DFT results

Formula; Space group; Case; Theory; Remark; Result
ZrTaSnS6; P3m1; at 3 GPa; r²SCAN+D3(BJ); without LO-TO splitting; highest-frequency Γ mode without LO–TO splitting 390 cm^-1
CaCs2Cl2I2; No. 139; -; DFT (LDA); -; electron band mass 0.32 m₀
Sn2Ca3GeTe6; No. 1; -; AM05; doubtful; direction-averaged hole mass mh (harmonic mean) 0.088 m₀
CsCl3; No. 166; on the lattice of CsBr3; DFT-PBEsol; -; "average high-frequency dielectric constant 2.945; directionally averaged long-wavelength refractive index 1.716; double refraction (ne − no) 0.518"
Ru2Mo3Cr; No. 166; -; revTPSS; doubtful: it includes the strain energy of another functional's geometry; formation energy referenced to the Fd-3m phases of Cr2Ru and Mo2Ru 20.73 meV/atom
In2MgS2Te2; No. 5; -; DFT-PBEsol; doubtful; total (electronic + ionic) dielectric constant 10.9
MgSbSe2I; No. 12; -1.6% uniaxial strain along [100]; DFT-PBEsol; -; computed smallest valence-to-conduction band gap at the same k-point 1.327 eV
InTaS2; No. 187; +2.4% uniaxial strain along [0001]; TPSS; doubtful; energy relative to the unstrained structure 4.605 meV/atom
ZnHgTe2; No. 115; +1.5% biaxial strain in the (001) plane; SOGGA11-X; -; computed VBM–CBM gap 2.48 eV
SnSiGe2; No. 26; -; MACE-MPA-0 (machine-learned potential); -; heat of formation 0.06 eV per atom
KNaIn2I3Br; Pm; -; DFT (r2SCAN); -; mean atomic volume 39.9 Å3/atom
LaLuV2O8; I-4m2; -0.5% biaxial strain in the (001) plane; PET-MAD-S 1.6 (machine-learned potential); -; "energy relative to the unstrained structure 0.474 meV/atom; mean in-plane stress (negative in compression) -1.102 GPa"